1. Si(100)-(2×1) surface made up of H–Si–Si–NH2 dimers with all NH2 groups on one side of the row, band of the rock of CH3 bonded to Si (the 3rd highest in wavenumber of 3 such; one mode per cell) at the reacting site after the step N-H* + SiMe3(NMe2) → N-SiMe3* + HNMe2, cell area 1.2 nm²: PBEsol (remark: not checked against measurements; the product may have lower forms; rough, from few k-points) per-cell infrared absorption intensity summed over x and y in the surface plane 1.5 km/mol
2. amorphous Al2O3 surface with 7.2 OH groups per nm², band of the O-H stretch of hydrogen-bonded OH bonded to two Al (the lower in wavenumber of 2 such; one mode per cell), cell area 1.1 nm²: r2SCAN+rVV10 (remark: not checked against measurements; one small patch, and a learned potential made the glass) IR intensity per cell from the dynamic dipole normal to the surface 51 km/mol
3. (10-10)-oriented β-Si3N4 with 4.5 NH2 and 4.5 NH surface species per nm², band of the rock of NH2 bonded to Si (the higher in wavenumber of 2 such; one mode per cell) at the reacting site after the step N-H* + Hf(NMe2)4 → N-Hf(NMe2)3* + HNMe2, cell area 1.3 nm²: PBEsol (remark: not checked against measurements; the product may have lower forms; rough, from few k-points) per-cell infrared absorption intensity summed over x and y in the surface plane 170 km/mol
4. amorphous SiO2 surface with 4.1 OH groups per nm², band of the bend of OH bonded to Si (mixed with the Si-O stretch of OH bonded to Si; the 2nd highest in wavenumber of 3 such; one mode per cell) at the reacting site before the step O-H* + O-Hf(OH)3* → (O)2Hf(OH)2* + H2O (earlier: HfCl4 binds at O-H and loses Cl as HCl, then H2O replaces the grafted group's Cl with OH, releasing HCl (three times)), cell area 1.5 nm²: PBEsol (remark: not checked against measurements; one small patch, and a learned potential made the glass) IR intensity per cell from the dynamic dipole normal to the surface 4.5 km/mol
5. bare Mo(110), band of the symmetric C-H stretch of CH3 bonded to O (one mode per cell) at the reacting site before the step OMe* → O* + CH3* (earlier: OMe is adsorbed alone), 1.1 nm² cell: rev-vdW-DF2 (remark: not checked against measurements) IR intensity per cell from the dynamic dipole normal to the surface 18 km/mol
6. hydroxylated monoclinic HfO2(-111), with 2.3 terminal OH and 2.3 bridging OH per nm², band of the Hf-F stretch of F bonded to Hf and W (mixed with the antisymmetric W-F stretch of F bonded to Hf and W; skeletal bend at W bonded to five F and two O; the lower in wavenumber of 2 such; one mode per cell) at the reacting site after the step O-H* + WF6 → O-WF5* + HF, 1.3 nm² cell: r2SCAN+rVV10 (remark: not checked against measurements; other bonds also changed, which the equation doesn't show; the product may have lower forms) IR intensity per cell from the dynamic dipole normal to the surface 0.0 km/mol
7. amorphous InGaZnO4 surface with 6.9 OH groups per nm², band of the antisymmetric C-H stretch of CH3 bonded to Al (4 modes per cell) at the reacting site before the step O-H* + O-AlMe2* → (O)2AlMe* + CH4 (earlier: AlMe3 monomer binds at O-H and loses Me as CH4), cell area 1.2 nm²: r2SCAN+rVV10 (remark: not checked against measurements; one small patch, and a learned potential made the glass; noisy force constants) IR intensity per cell from the dynamic dipole normal to the surface 23 km/mol
8. uncovered (111) face of rhodium, band of the up-and-down vibration of H bonded to three Rh (2 modes per cell) at the reacting site after the step H2 → H* + H* (H2 dissociates at a bond to H), cell area 1.0 nm²: rev-vdW-DF2 (remark: not checked against measurements; the product may have lower forms) IR intensity per cell from the dynamic dipole normal to the surface 0.1 km/mol
9. hydroxylated hexagonal La2O3(0001) with 10.0 × 10¹⁴ OH per cm², band of the bend of OH bonded to three La (the highest in wavenumber of 3 such; one mode per cell) at the reacting site before the step O-H* + MoO2Cl2 → O-MoO2Cl* + HCl, cell area 1.2 nm²: PBEsol (remark: not checked against measurements; one of several forms of this termination; rough, from few k-points) per-cell infrared absorption intensity summed over x and y in the surface plane 120 km/mol
10. ZnS(110) (B3 structure) with a partially dissociated H2S layer (1:1 with surface Zn, one-third present as SH + H), band of the bend of SH bonded to Zn (one mode per cell) at the reacting site before the step S-H* + MoO2Cl2 → S-MoO2Cl* + HCl, cell area 1.2 nm²: PBEsol (remark: not checked against measurements; rough, from few k-points) per-cell infrared absorption intensity summed over x and y in the surface plane 19 km/mol
11. NH2/H-terminated AlN(10-10) (one NH2 on each surface Al, one H on each surface N), band of the symmetric Hf-N stretch of NH2 bonded to Hf (one mode per cell) at the reacting site before the step N-H* + N-Hf(NH2)3* → (N)2Hf(NH2)2* + NH3 (earlier: HfCl4 binds at N-H and loses Cl as HCl, then NH3 replaces the grafted group's Cl with NH2, releasing HCl (three times)), cell area 0.9 nm²: PBEsol (remark: not checked against measurements; another conformer than in r2SCAN+rVV10; rough, from few k-points) per-cell infrared absorption intensity summed over x and y in the surface plane 44 km/mol
12. m-ZrO2(-111) surface without adsorbates, band of the antisymmetric C-H stretch of CH3 bonded to N (the lower in wavenumber of 2 such; one mode per cell) at the reacting site after the step SiMe3(NMe2) → SiMe3* + NMe2*, cell area 1.3 nm²: PBEsol (remark: not checked against measurements; the product may have lower forms) IR intensity per cell from the dynamic dipole normal to the surface 10 km/mol